We ran DFT (PBEsol) on Ti3NbCu2 (No. 123) and found that its density is 6.750 g/cm³, its mean distance to the nearest neighbour is 2.673 Å, its lattice constant a is 3.167 Å, its lattice constant c is 8.918 Å and its mean distance from Nb to its 14 nearest neighbours is 2.902 Å.
We ran HSE06 hybrid DFT on A-type Lu2O3 (No. 164) and found that its density is 10.33 g/cm³, its mean distance to the nearest neighbour is 2.224 Å, its lattice constant a is 3.576 Å, its lattice constant c is 5.778 Å and its mean distance from Lu to its 7 nearest neighbours is 2.328 Å. Measurements on Lu2O3 (bcc, Ia-3) find a density of 9.42 g/cm³.
We ran r2SCAN meta-GGA on Ta6GaPt (Pm-3) and found that its density is 16.23 g/cm³, its mean distance to the nearest neighbour is 2.649 Å, its lattice constant a is 5.169 Å and its mean distance from Ta to its 14 nearest neighbours is 3.004 Å.
We ran r2SCAN meta-GGA on Pd2Pt2SiGe (No. 156) (superlattice, 1/1 stacking) and found that its density is 12.49 g/cm³, its mean distance to the nearest neighbour is 2.471 Å, its lattice constant a is 4.030 Å, its lattice constant c is 6.648 Å, its mean distance from Ge to its 7 nearest neighbours is 2.514 Å and its mean distance from Si to its 7 nearest neighbours is 2.462 Å.
When Nb2Al3Pt3 (Pmmn) (2 + 2 superlattice) is calculated with r2SCAN meta-GGA, the density is 11.27 g/cm³, the mean distance to the nearest neighbour is 2.668 Å, the lattice constant a is 3.929 Å, the lattice constant b is 8.144 Å, the lattice constant c is 7.843 Å and the mean distance from Al to its 12 nearest neighbours is 2.815 Å.
When Cr4CoRh (No. 216) (superlattice, 1/1 stacking) is calculated with r2SCAN meta-GGA, the density is 8.756 g/cm³, the mean distance to the nearest neighbour is 2.418 Å, the lattice constant a is 6.546 Å, the mean distance from Rh to its 16 nearest neighbours is 2.748 Å and the mean distance from Co to its 16 nearest neighbours is 2.741 Å.
We ran DFT (PBEsol) on MnFeCo6Ga4 (No. 65) (superlattice, 1/1 stacking) and found that its density is 8.971 g/cm³, its mean distance to the nearest neighbour is 2.437 Å, its lattice constant a is 3.977 Å, its lattice constant b is 11.94 Å, its lattice constant c is 5.793 Å and its mean distance from Mn to its 14 nearest neighbours is 2.616 Å.
When zinc-blende AlN is calculated with r2SCAN meta-GGA, the density is 3.269 g/cm³, the mean distance to the nearest neighbour is 1.891 Å, the lattice constant a is 4.367 Å and the mean distance from Al to its 4 nearest neighbours is 1.891 Å. Measurements on it find a = 4.38 Å (zincblende, metastable polytype). Measurements on AlN (hexagonal, P63mc) find a density of 3.26 g/cm³ (theoretical).
When MnZnMo2O8 (No. 2) (superlattice, 2/2 stacking) is calculated with r2SCAN meta-GGA, the density is 5.494 g/cm³, the mean distance to the nearest neighbour is 1.863 Å, the lattice constant a is 4.716 Å, the lattice constant b is 5.738 Å, the lattice constant c is 9.832 Å and the mean distance from Zn to its 6 nearest neighbours is 2.113 Å.
When NbNi2 (Immm) is calculated with r2SCAN meta-GGA, the density is 9.069 g/cm³, the mean distance to the nearest neighbour is 2.570 Å, the lattice constant a is 2.803 Å, the lattice constant b is 3.487 Å, the lattice constant c is 7.877 Å and the mean distance from Ni to its 12 nearest neighbours is 2.631 Å.
When Ta4MoWFe2 (No. 123) (superlattice, 2/2 stacking) is calculated with DFT (PBEsol), the density is 15.20 g/cm³, the mean distance to the nearest neighbour is 2.689 Å, the lattice constant a is 3.138 Å, the lattice constant c is 24.75 Å, the mean distance from Mo to its 8 nearest neighbours is 2.727 Å and the mean distance from W to its 8 nearest neighbours is 2.741 Å.
When MgHfZr (No. 10) (superlattice, 1/1 stacking) is calculated with r2SCAN meta-GGA, the density is 7.068 g/cm³, the mean distance to the nearest neighbour is 3.103 Å, the lattice constant a is 5.572 Å, the lattice constant b is 3.214 Å, the lattice constant c is 7.933 Å and the β of the conventional cell is 103.5 °.
When Ba4PbP (No. 123) is calculated with r2SCAN meta-GGA, the density is 4.990 g/cm³, the mean distance to the nearest neighbour is 3.432 Å, the lattice constant a is 5.696 Å, the lattice constant c is 8.076 Å and the mean distance from Pb to its 8 nearest neighbours is 3.586 Å.
When SnAu (P6/mmm) (4 + 4 superlattice) is calculated with r2SCAN meta-GGA, the density is 11.37 g/cm³, the mean distance to the nearest neighbour is 2.781 Å, the lattice constant a is 3.054 Å, the lattice constant c is 22.83 Å, the mean distance from Sn to its 8 nearest neighbours is 3.039 Å and the mean distance from Au to its 8 nearest neighbours is 2.969 Å. In experiments on SnAu (δ, P63/mmc), the density is 11700 kg/m³, or 11.7 g/cm³.
We ran r2SCAN meta-GGA on IrSi2 (No. 12) and found that its density is 9.283 g/cm³, its mean distance to the nearest neighbour is 2.394 Å, its lattice constant a is 8.228 Å, its lattice constant b is 3.478 Å, its lattice constant c is 7.189 Å and its β of the conventional cell is 120.3 °.
We ran r2SCAN meta-GGA on FeCoRuGe (No. 156) (superlattice, 3/3 stacking) and found that its density is 9.590 g/cm³, its mean distance to the nearest neighbour is 2.476 Å, its lattice constant a is 4.131 Å, its lattice constant c is 10.14 Å, its mean distance from Co to its 8 nearest neighbours is 2.508 Å and its mean distance from Ru to its 8 nearest neighbours is 2.555 Å.
We ran r2SCAN meta-GGA on Zn2Ga2O5 (No. 160) and found that its density is 5.894 g/cm³, its mean distance to the nearest neighbour is 1.949 Å, its lattice constant a is 3.186 Å, its lattice constant c is 33.68 Å and its mean distance from Zn to its 4 nearest neighbours is 1.965 Å.
When HfTiSeTe3 (Pm) is calculated with r2SCAN+D3(BJ), the density is 6.877 g/cm³, the mean distance to the nearest neighbour is 2.692 Å, the lattice constant a is 6.599 Å, the lattice constant b is 3.815 Å, the lattice constant c is 6.600 Å and the β of the conventional cell is 90.13 °.
When MnVRh2 (No. 123) (superlattice, 4/4 stacking) is calculated with DFT (PBEsol), the density is 9.894 g/cm³, the mean distance to the nearest neighbour is 2.606 Å, the lattice constant a is 2.719 Å, the lattice constant c is 28.30 Å, the mean distance from V to its 12 nearest neighbours is 2.657 Å and the mean distance from Mn to its 12 nearest neighbours is 2.639 Å.
When BaCaAg (Cmcm) is calculated with r2SCAN meta-GGA, the density is 4.255 g/cm³, the mean distance to the nearest neighbour is 3.244 Å, the lattice constant a is 3.976 Å, the lattice constant b is 18.55 Å, the lattice constant c is 6.037 Å and the mean distance from Ba to its 14 nearest neighbours is 3.885 Å.
We ran r2SCAN meta-GGA on ordered Pd3Se0.5S0.5 (No. 38) (superlattice, 1/1 stacking) and found that its density is 9.561 g/cm³, its mean distance to the nearest neighbour is 2.359 Å, its lattice constant a is 6.343 Å, its lattice constant b is 7.542 Å, its lattice constant c is 5.443 Å and its mean distance from S to its 6 nearest neighbours is 2.371 Å.
When WCo (Pmma) is calculated with r2SCAN meta-GGA, the density is 15.68 g/cm³, the mean distance to the nearest neighbour is 2.575 Å, the lattice constant a is 4.271 Å, the lattice constant b is 2.643 Å, the lattice constant c is 4.553 Å and the mean distance from Co to its 12 nearest neighbours is 2.624 Å.
We ran r2SCAN meta-GGA on LuScCu2Si2 (No. 187) (superlattice, 2/2 stacking) and found that its density is 6.703 g/cm³, its mean distance to the nearest neighbour is 2.524 Å, its lattice constant a is 4.060 Å, its lattice constant c is 13.99 Å, its mean distance from Lu to its 12 nearest neighbours is 2.991 Å and its mean distance from Sc to its 12 nearest neighbours is 2.862 Å.
We ran HSE06 hybrid DFT on PbSnSe2 (No. 160) and found that its density is 6.789 g/cm³, its mean distance to the nearest neighbour is 2.880 Å, its lattice constant a is 4.204 Å, its lattice constant c is 23.20 Å and its mean distance from Se to its 6 nearest neighbours is 3.119 Å.